## CoLa<sub>8</sub> (space group Fm-3m)
r2SCAN results
first-step magnesium uptake by weight of starting material: 2.1 %

## NbB(010) on Bi<sub>2</sub>Te<sub>2</sub>Se(0001)
r2SCAN+rVV10 results
shortest distance across the interface: 2.76 Å
interface dipole Δ: -0.354 eV

## monolayer PtTe<sub>2</sub> stacked on monolayer MgAl<sub>2</sub>S<sub>4</sub>
HSE06 with r2SCAN's spin-orbit shift results
computed band gap of MgAl<sub>2</sub>S<sub>4</sub>: 3.02 eV
computed band gap of PtTe<sub>2</sub>: 0.646 eV

## monolayer phosphorene stacked on monolayer In2Se3-tet
r2SCAN+rVV10 results
binding energy per unit area: 15.0 meV/Å^2
interlayer distance d: 3.49 Å
interface dipole Δ: 0.0536 eV

## GaN–a-Tb<sub>0.9</sub>Hf<sub>0.1</sub>O<sub>1.55</sub> interface
r2SCAN results
remark: a learned potential made the glass
density of the dielectric: 8.01 g cm⁻³
insulator's high-frequency relative permittivity ε<sub>∞</sub>: 3.88

## VN(100) contact to MgAl<sub>2</sub>C<sub>2</sub>(10-11), coincidence cell 3
r2SCAN+rVV10 with HSE06 band edges results
remark: this method failed a lab check: a barrier's change between two metals on one substrate
Schottky barrier height for electrons: 1.77 eV
Schottky barrier height for holes: 0.757 eV

## P63/mmc Ti3Al(0001) on P-4m2 InGaP2(100) [zincblende (110)]
r2SCAN+rVV10 results
shortest distance across the interface: 2.32 Å
interface dipole Δ: -0.270 eV

## A15 W(110) on rhombohedral Al<sub>2</sub>O<sub>3</sub>(01-12)
r2SCAN+rVV10 results
remark: this method failed a lab check: work of separation
ideal work of separation (W<sub>sep</sub>): 2.00 J m-2

## InEu<sub>3</sub>O (space group Pm-3m)
r2SCAN results
modulus of rigidity (G): 30 GPa
elastic modulus (E): 75 GPa

## Pb<sub>3</sub>O<sub>4</sub>(100) on AlF<sub>3</sub>(10-14)
r2SCAN+rVV10 results
ideal work of separation (W<sub>sep</sub>): 0.960 J m-2
shortest distance across the interface: 1.86 Å
interface dipole Δ: -2.92 eV

## film of Ti<sub>3</sub>Tc on a-Al<sub>2</sub>O<sub>3</sub>
r2SCAN results
remark: a learned potential made the glass; this method failed a lab check: effective work function on HfO₂
eWF: 3.77 eV

## Sr<sub>4</sub>P<sub>2</sub>O(101) on CdZnTe<sub>2</sub>(001) [zincblende (100)], coincidence cell 2
r2SCAN+rVV10 with HSE06 band edges results
valence band offset E<sub>v</sub>(Sr<sub>4</sub>P<sub>2</sub>O) − E<sub>v</sub>(CdZnTe<sub>2</sub>): 0.146 eV
conduction band offset E<sub>c</sub>(Sr<sub>4</sub>P<sub>2</sub>O) − E<sub>c</sub>(CdZnTe<sub>2</sub>): 0.522 eV